Computed values

crystal & symmetry & system & theory & workfunction [eV] \\
\hline
Y6MnAs2 & P-62m, no. 189 & (10-10) facet, d_slab = 20.2 Å & DFT (PBEsol) & 3.0 \\